DFT results

Compound & System & Method & Result \\
\hline
gaseous YCp2H & name: bis(cyclopentadienyl)hydridoyttrium & ωB97X-D3(BJ) & shortest Y-C distance (center to ligand) 2.605 Å; longest Y-C distance (center to ligand) 2.614 Å; Y-H distance (center to ligand) 2.012 Å; Cp-Y-Cp angle 136 degrees; Cp-Y-H angle 112 degrees \\
gaseous YEt2(OH)⁻ & doublet, rearranged, anion of: diethyl(hydroxo)yttrium & ωB97X-D3(BJ) & shortest Y-C distance 2.405 Å; Y-O distance 2.049 Å \\